Simulation summary

Within r²SCAN, monoclinic ordered AgBTe₀.₅S₁.₅ (C2, No. 5) is found to have a density of 5.39 g/cm³, an energy above competing phases of 145 meV/atom and a cohesive energy of 3.84 eV/atom.

hexagonal W₂N (P6₃/mmc, No. 194) was studied in r²SCAN, where its density equals 17.44 g/cm³, its energy above competing phases equals 72 meV/atom, its cohesive energy equals 7.16 eV/atom and its states at Fermi level equals 0.53 per eV per atom. In the lab, W2N (cubic, Fm-3m) shows a density of 17.7 g/cm³.